Computed values

[MACE-MPA-0 (machine-learned potential)] HfPdNiGa (No. 216): E_f = -0.61 eV per atom